Computed values

Mg2IrAu (I4/mmm) by DFT (r2SCAN) → CIE L* 83, color coordinate a* 0.00, CIELAB b* 6, C* (CIELAB color) 6
W2Ni5Pt5 (C2/m) by DFT (r2SCAN) → CIE L* 85, color coordinate a* -1, CIELAB b* 1, C* (CIELAB color) 1
Al<sub>3</sub>Zn<sub>4</sub>MgLa<sub>2</sub> (P-4m2) by DFT (r2SCAN) → CIE L* 81, color coordinate a* 1, CIELAB b* 0.00, C* (CIELAB color) 1
TlAg5Te4 (Immm) by r²SCAN+rVV10 → CIE L* 60, color coordinate a* 5, CIELAB b* -5, C* (CIELAB color) 8
Fe<sub>5</sub>V<sub>4</sub>Ta (P4/mmm) by DFT (r2SCAN) → CIE L* 75, color coordinate a* 3, CIELAB b* -3, C* (CIELAB color) 4
Y2Rh5SiB2 (P4/mbm) by DFT (r2SCAN) → CIE L* 74, color coordinate a* -1, CIELAB b* 3, C* (CIELAB color) 3
Al<sub>2</sub>Fe<sub>3</sub>Ge (P6<sub>3</sub>/mmc) by DFT (r2SCAN) → CIE L* 77, color coordinate a* -2, CIELAB b* -1, C* (CIELAB color) 2
V<sub>4</sub>CuS<sub>8</sub> (F-43m) by DFT (r2SCAN) → CIE L* 64, color coordinate a* 7, CIELAB b* 0.00, C* (CIELAB color) 7
Au<sub>2</sub>IrSc<sub>4</sub> (R-3m) by DFT (r2SCAN) → CIE L* 73, color coordinate a* 5, CIELAB b* 13, C* (CIELAB color) 14
Al<sub>4</sub>NiSr (Pmma) by DFT (r2SCAN) → CIE L* 81, color coordinate a* 1, CIELAB b* -2, C* (CIELAB color) 2
ZnMg<sub>2</sub> (I4/mcm) by DFT (r2SCAN) → CIE L* 94, color coordinate a* -1, CIELAB b* 1, C* (CIELAB color) 1
AuTiSc<sub>2</sub>N (P4/mmm) by DFT (r2SCAN) → CIE L* 76, color coordinate a* 0.00, CIELAB b* 3, C* (CIELAB color) 3
In<sub>4</sub>La<sub>3</sub>Sr (P4/mmm) by DFT (r2SCAN) → CIE L* 84, color coordinate a* -4, CIELAB b* 5, C* (CIELAB color) 6
ZnCuTa (I4mm) by DFT (r2SCAN) → CIE L* 71, color coordinate a* 7, CIELAB b* 1, C* (CIELAB color) 7
Sr2CaPt (Cmcm) by r²SCAN+rVV10 → CIE L* 81, color coordinate a* -5, CIELAB b* 19, C* (CIELAB color) 19
Pd14AgBi (P4/mmm) by DFT (r2SCAN) → CIE L* 85, color coordinate a* 1, CIELAB b* 3, C* (CIELAB color) 3